First-principles data

Calculations on Hf2ZrVMn2Si4 in Cm (+1.6% uniaxial strain along [010]) with HSE06 yield a theoretical band gap of 0.0 eV. Calculations on ordered Ga0.375Al0.625As in Cm ([001] axis strained uniaxially by +2.25%) with HSE06@PBE yield a theoretical band gap of 1.6 eV. With HSE12s, we obtain for chlorine in Pbca (under 8 GPa pressure) a theoretical band gap of 3.5 eV. Calculations on In4Al3P3As4 in R3m (at 4.5 GPa) with HSE06 yield a theoretical band gap of 1.7 eV.